| crystal | space group | theory | remark | calculated band-gap energy [eV] |
|---|---|---|---|---|
| Er$_2$CoSbI$_2$ | P3m1, No. 156 | HSE06 hybrid DFT | 4f levels left out | 1.10 |
| Ca3MgTe2Se2 | Pmm2 | G0W0 with spin-orbit coupling | - | 3.02 |
| Bi$_2$In$_4$S$_9$ | P2$_1$/m, No. 11 | DD-r²SCANH with spin-orbit coupling | - | 2.36 |
| Ga$_{15}$TcON$_{15}$ | Cm, No. 8 | HSE06 hybrid DFT | - | 1.08 |
| In$_4$SnTe$_4$ | I-43m, No. 217 | HSE06 hybrid DFT | - | 1.43 |
| CdZnSi$_2$P$_4$ | I-4, No. 82 | DD-RSH-CAM with spin-orbit coupling | - | 2.18 |
| In$_2$AlAs$_3$ | Pmn2$_1$, No. 31 | G0W0 with spin-orbit coupling | - | 1.05 |
| Sc$_3$Hf$_4$N$_8$ | C2/m, No. 12 | r2SCAN meta-GGA | - | 0.00 |